Calculated properties

[r2SCAN+rVV10] (01-12) surface of InF3, top In atom (originally bonded to 6 F) carrying 1 CH3CN, 1.17 nm² surface cell: In Bader charge = 2.22 e, net Bader charge of all ligands = 0.12 e, displacement of the In atom away from the surface = 0.05 Å, minimum In-surface bond length = 2.05 Å, number of surface bonds retained by the In atom = 5